First-principles data

| formula | symmetry | case | method | remark | highest optical phonon frequency at Γ [cm-1] |
|---|---|---|---|---|---|
| V4Cr2N3 | C2 | in the unit cell of Nb2V4N3 | PET-OMat-S (machine-learned potential) | without LO-TO splitting | 563 |